Computed values

Formula	Space group	Case	Method	Remark	Result
Rb3Mn2Br7	I4/mmm, #139	(100)-oriented surface, d_slab = 7.9 Å	HLE16	not the ground state	ionization potential 6.74 eV
V5MnRu6	Cmmm, #65	-	GGA-PBEsol	not the ground state	lattice constant a 4.205 Å; lattice constant b 12.58 Å; lattice constant c 5.944 Å; density 9.675 g/cm³; mean distance to the nearest neighbour 2.538 Å; shortest distance between two atoms 2.517 Å
WCoGe	P31m, #157	Sb at the Ge position (9-fold site), 1 of 9 replaced	r²SCAN	-	substitution energy 1.21 eV
Ta2Ru3IrAl2	P4mm, #99	(110)-oriented surface, d_slab = 4.3 Å	GGA-PBEsol	-	density of states within about 0.2 eV of the Fermi level 0.759 states/eV per atom
Hf2Te3	R-3	(11-20) surface, 10.3 Å film	vdW-DF-cx	-	work function 4.45 eV
In3Se	R-3m, #166	-	HSE	-	computed band gap 0.00 eV
ZnCd3Ge2Pb2As8	C2, #5	-	AM05	doubtful: it includes the strain energy of another functional's geometry	energy of mixing from Zn2GePbAs4 and Cd2GePbAs4 in the I-42m structure 3.299 meV/atom
Zn2Si2As3P	C2	-	GGA-PBEsol	-	computed band gap 1.03 eV
ordered HfS0.25Se1.75	Pm, #6	Ta at the Hf position (site 3 of 4), 1 of 8 replaced	rVV10	doubtful: the moment doesn't fit the electron count, so bands are partly filled on this k-mesh	computed gap between filled and empty levels 0.000 eV
VTeI	P21/m	-	MVS	-	net magnetic moment 0.67 μB per atom
Sc3Rh2Ag	P4/mmm, #123	(110)-oriented surface, d_slab = 9.0 Å	r²SCAN	-	density of states within about 0.2 eV of the Fermi level 0.633 states/eV per atom
MnGaGe	P4/nmm	Re substituting for Mn, 1 in 8	PBEsol+DMFT	-	largest lasting moment of a d shell in the paramagnet 2.474 μB; largest instantaneous moment of a d shell 2.907 μB
Li2BaCaP2	P-3m1, #164	-	sX-LDA	-	computed smallest direct gap 1.320 eV
V3SiC	Pnma	neutral C vacancy, 40-atom cell	HSE	-	density of states within about 0.4 eV of the Fermi level 0.430 states/eV per atom
Sr2SnO4	P4_2/ncm, #138	Ag at the Sr position, 1 of 8 replaced	r2SCAN+D3(BJ)-ATM	-	substitution energy 7.40 eV
NaCl-type NpAs	-	(001)-oriented surface, d_slab = 14.3 Å	GGA-PBEsol	-	surface energy 1.06 J/m²